Calculations on the reaction O-H* + MoCp2H2 → O-MoH(C5H5)2* + H2 (MoCp2H2 = bis(cyclopentadienyl)dihydridomolybdenum) on amorphous HfO$_{2}$ surface with an OH density of 6.7 nm⁻² (lateral cell area 1.19 nm², under 10 Pa of gas) with transition-state theory on optB88-vdW//r²SCAN+rVV10 (remark: r2SCAN+rVV10 missed its lab check on sticking probabilities; one patch of a glass that a learned potential made; with estimated vibrations) yield a k$_{B}$ T² d ln k/dT for the reaction from the adsorbed state at 250 °C of 1.95 eV, a log10[k(250 °C)/s⁻¹] for the adsorbed precursor state reacting of -5.3, a log k$_{b}$ (base 10, backward reaction, s⁻¹) at 250 °C of 3.2 and a log10 of the probability of reaction per gas-surface collision at 250 °C of -10.1.

With transition-state theory on rev-vdW-DF2//r²SCAN+rVV10, we obtain for the reaction Ru(EtCp)2 → C14H17Ru* + H* (by C-H scission, on the surface's metal atoms; Ru(EtCp)2 = bis(ethylcyclopentadienyl)ruthenium) at a full inhibitor layer of diethyl disulfide (bound by Et2S2 → 2 C2H5S*; 2.8 per nm²), less one molecule per cell, on clean (100)-oriented TiN surface (lateral cell area 1.78 nm², under 10 Pa of gas) (remark: not checked against measurements; assumes that the H is carried off; other bonds change too; with estimated vibrations) a log10 of the net turnover frequency in s⁻¹ at 150 °C, neglecting competing reactions of -17.4, a log10 of the net turnover frequency in s⁻¹ at 250 °C, neglecting competing reactions of -14.4 and a log10 of the net turnover frequency in s⁻¹ at 350 °C, neglecting competing reactions of -12.2.

Calculations on the reaction [C4H10O3P]* + Ru(tmm)(CO)3 → [C4H10O3P]Ru(tmm)(CO)2* + CO (Ru(tmm)(CO)3 = tricarbonyl(trimethylenemethane)ruthenium) at a full inhibitor layer of butylphosphonic acid (bound by BuPO3H2 → PC4H10O3* + H*; 2.8 per nm²) on wurtzite-structure (B4) CoO(0001) with 5.7 bridging OH per nm², standing in for the native oxide of cobalt (in-plane cell area 1.40 nm²) with optB88-vdW//r²SCAN+rVV10 (remark: not checked against measurements; this method nearly closes the oxide's gap) yield a reaction energy to the adsorbed products, relative to the separated reactants of 0.50 eV and a ΔE$_{rxn}$ (separated reactants → separated products) of 0.54 eV.

With transition-state theory on r²SCAN+rVV10, we obtain for the reaction HfCl4 → HfCl3* + Cl* at a full inhibitor layer of aniline (bound by aniline → C6H6N* + ½ H2; 3.3 per nm²), less one molecule per cell, on clean Ru(10$\bar{1}$0) surface (lateral cell area 0.92 nm², under 10 Pa of gas) (remark: not checked against measurements; r2SCAN+rVV10's magnetism here may be an artefact; with estimated vibrations) a k$_{B}$ T² d ln k/dT for the reaction from the adsorbed state at 250 °C of 0.50 eV, a log₁₀ of the Arrhenius prefactor for the surface reaction starting from the adsorbed state, in s⁻¹, at 250 °C of 13.1, a log10[k(250 °C)/s⁻¹] for the adsorbed precursor state reacting of 8.3, a log k$_{b}$ (base 10, backward reaction, s⁻¹) at 250 °C of 3.7 and a log10(forward TOF / s⁻¹) at 250 °C, without the back reaction of 4.1.

Calculations on the reaction Ru(EtCp)2 → C14H17Ru* + H* (by C-H scission; Ru(EtCp)2 = bis(ethylcyclopentadienyl)ruthenium) at a full inhibitor layer of octylphosphonic acid (bound by OctPO3H2 → PC8H18O3* + ½ H2; 5.4 per nm²), less one molecule per cell, on clean Cu(111) surface (in-plane cell area 1.48 nm²) with r²SCAN+rVV10 (remark: not checked against measurements; from a constrained structure, not a true saddle; the inhibitors move aside, over an unknown barrier; the reference layer relaxed to a lower form) yield a TS energy relative to separated reactants of 3.09 eV, an E$_{TS}$ − E$_{IS}$, with the adsorbed state as initial state (IS) of 3.60 eV and an inhibitor-induced shift in transition-state energy (inhibited minus uninhibited surface, each at its best site) of 3.14 eV.

Calculations on the reaction O-H* + Ni(dmap)2 → O-Ni(dmap)* + Hdmap (Ni(dmap)2 = bis(1-dimethylamino-2-propoxo)nickel) at a full inhibitor layer of (dimethylamino)trimethylsilane (bound by SiMe3(NMe2) + H* → SiC3H9* + C2H7N; 0.7 per nm²) on methylated amorphous SiO$_{2}$ with 2.8 Si-CH$_{3}$/nm² and 1.4 OH/nm² (model of SiOCH) (lateral cell area 1.45 nm², under 10 Pa of gas) with transition-state theory on HSE06-D3(BJ)//r²SCAN+rVV10 (remark: not checked against measurements; an unconfirmed saddle; one patch of a glass that a learned potential made; the slab may have a lower form; with estimated vibrations) yield a log10 of the net turnover frequency in s⁻¹ at 150 °C, neglecting competing reactions of 0.7, a log10 of the net turnover frequency in s⁻¹ at 250 °C, neglecting competing reactions of 1.0 and a log10 of the net turnover frequency in s⁻¹ at 350 °C, neglecting competing reactions of 0.9.

Calculations on the reaction Hf(NMe2)4 → C8H23HfN4* + H* (by C-H scission; Hf(NMe2)4 = tetrakis(dimethylamido)hafnium) at a full inhibitor layer of phenol (bound by phenol → C6H5O* + ½ H2; 2.7 per nm²), less one molecule per cell, on clean W(110) surface (lateral cell area 1.48 nm², under 10 Pa of gas) with transition-state theory on optB88-vdW//r²SCAN+rVV10 (remark: not checked against measurements; an unconfirmed saddle; with estimated vibrations) yield a log k$_{b}$ (base 10, backward reaction, s⁻¹) at 250 °C of 4.0 and a log10 of the probability of reaction per gas-surface collision at 250 °C of -5.6.

Calculations on the reaction O-H* + SiMe2Cl2 → O-SiMe2Cl* + HCl (SiMe2Cl2 = dichlorodimethylsilane) on amorphous Al$_{2}$O$_{3}$ surface with an OH density of 7.2 nm⁻² (lateral cell area 1.11 nm², under 10 Pa of gas) with transition-state theory on ωB97M-V//r²SCAN+rVV10 (remark: r2SCAN+rVV10 missed its lab check on sticking probabilities; a lower path may exist; an adduct forms first, over the path's highest saddle; one patch of a glass that a learned potential made; the adsorbed product is no minimum; the slab has a lower form) yield a log10 of the net turnover frequency in s⁻¹ at 150 °C, neglecting competing reactions of 1.4, a log10 of the net turnover frequency in s⁻¹ at 250 °C, neglecting competing reactions of 0.9, a log10 of the net turnover frequency in s⁻¹ at 350 °C, neglecting competing reactions of 0.6 and a log10 of the net turnover frequency in s⁻¹ at 450 °C, neglecting competing reactions of 0.4.

Calculations on the reaction RuO3(OH)* + H2 → (RuO3(OH)·H2)* (with its H-H bond parted) on disordered RuO2 layer on Ru(0001), with 3.8 OH per nm² (a model of ruthenium's native oxide), carrying the product of O-H* + RuO4 → O-RuO3(OH)* (1.57 nm² cell, gas at 10 Pa) with transition-state theory on r²SCAN+rVV10 (remark: not checked against measurements; one patch of a glass that a learned potential made; the reference surface relaxed to a lower form; the surface rearranged as it relaxed) yield a log10 of the net turnover frequency in s⁻¹ at 150 °C, neglecting competing reactions of -7.8, a log10 of the net turnover frequency in s⁻¹ at 250 °C, neglecting competing reactions of -5.8, a log10 of the net turnover frequency in s⁻¹ at 350 °C, neglecting competing reactions of -4.5 and a log10 of the net turnover frequency in s⁻¹ at 450 °C, neglecting competing reactions of -3.5.

With r²SCAN+rVV10, we obtain for the reaction Ge-H* + Si3H8 → Ge-SiH3* + SiH3(SiH3) on H-covered Si$_{0.5}$Ge$_{0.5}$(100)-(2×1) in which both atoms of every dimer carry one H each (in-plane cell area 1.22 nm²) (remark: this method missed its lab check on barriers; one random arrangement of the alloy) an E$_{TS}$ − E$_{IS}$, with the adsorbed state as initial state (IS) of 2.12 eV and a TS energy relative to separated reactants of 1.67 eV.

Calculations on the reaction HfCp2Me2 → HfC6H8* + C5H5* + CH3* (in which further bonds part too; HfCp2Me2 = bis(cyclopentadienyl)dimethylhafnium) on bare Mo(110) (1.12 nm² cell) with r²SCAN+rVV10 (remark: this method missed its lab check on barriers; a higher saddle may lie on the way; other bonds change too; the saddle covers only part of the step) yield a TS energy relative to separated reactants of -2.04 eV and a largest barrier from a minimum on the path itself of 0.30 eV.

Calculations on the reaction Ru(EtCp)2 → Ru(EtCp)* + EtCp* (Ru(EtCp)2 = bis(ethylcyclopentadienyl)ruthenium) at a full inhibitor layer of aniline (bound by aniline → aniline*; 1.3 per nm²), less one molecule per cell, on clean Ir(111) surface (in-plane cell area 1.59 nm²) with rev-vdW-DF2//r²SCAN+rVV10 (remark: not checked against measurements) yield a reaction energy to the adsorbed products, relative to the separated reactants of -2.62 eV.